| Compound | Space group | Case | Functional | Remark | Electron affinity [eV] | measured |
|---|---|---|---|---|---|---|
| 2H-GeC (101̄0) | - | 8.4 Å film, hydrogen-capped | PBE+D3(BJ) | - | 1.76 | - |
| WMo3O12 | Cm | sheet, 1 layer | HSE06@PBE | doubtful | 6.93 | - |
| wurtzite MgO | P63mc | (10-10) surface, 14.3 Å film | HSE06 hybrid DFT | - | 2.16 | MgO (Fm-3m): electron affinity = 1.2 eV |
| GaInTe₂ | - | 2D slab | DFT (PBEsol) | - | 4.00 | - |
| Zn₄CdSe₅ (100) | I4̄m2, #119 | 8.2 Å film | DFT-LDA | - | 4.14 | - |
| GeSiO₄ (110) | C222₁, #20 | 15.0 Å film | DFT (PBEsol) | - | 4.09 | - |
| GeBiSbTe₄ | R3m, #160 | 2D slab, 1 layer | rVV10 | doubtful | 4.44 | - |
| α-GaLiO₂ (112̄0) | - | 4.4 Å film | DFT (PBE) | - | 3.46 | - |
| Si-XII (101̄1) | - | 15.0 Å film, hydrogen-capped | WC | - | 4.02 | - |
| Sb8Te7S5 | - | sheet | DFT (PBE) | doubtful | 4.31 | - |
| CdZn4S5 | R3m | (11-20) surface, 7.7 Å film | DFT (PBEsol) | - | 3.85 | - |
| SnSi5 | P3m1 | (11-20) surface, 6.0 Å film, hydrogen-capped | DFT (PBE) | - | 3.37 | - |
| In₃AsSb₂ (010) | Imm2, #44 | 20.3 Å film | DFT (PBEsol) | - | 4.46 | - |
| WS₂ | - | neutral sulfur antisite on the tungsten site in a sheet, 36-atom cell | DFT (PBE) | - | 4.75 | - |
| TiS₃ | P2₁/m, #11 | 2D slab, 2 layers | PBE+D3(BJ) | - | 5.11 | - |
| Ge₃Si (112̄0) | P3m1, #156 | 7.9 Å film, hydrogen-capped | DFT (PBE) | - | 3.27 | - |
| In₄O₃Te₃ (010) | Cm, #8 | 8.3 Å film | DFT (PBEsol) | - | 4.69 | - |
| SnPbSSe (112̄0) | R3m, #160 | 8.5 Å film | DFT-LDA | - | 3.94 | - |
| zincblende GaP (110) | F4̄3m, #216 | 5.8 Å film | HSE06@PBE | - | 4.82 | electron affinity = 3.45 eV (single crystal, (110) face, cleaved surface, approximate preliminary value, photoemission) |
| wurtzite InAs (101̄0) | - | 11.1 Å film | DFT-LDA | - | 4.42 | InAs (F-43m): electron affinity = 4.9 eV (300 K) |
| ZnLiN (110) | F4̄3m, #216 | 10.3 Å film | PBE+D3(BJ) | - | 3.07 | - |
| 1T-HfSe2 | P-3m1 | sheet, 4 layers | MS2 | - | 5.18 | - |
| InNaTe₂ (101) | I4/mcm, #140 | 8.1 Å film | PBEsol+D3(BJ) | - | 3.74 | - |
| InAlN2 | R3m | (11-20) surface, 8.3 Å film | DFT (PBE) | - | 4.35 | - |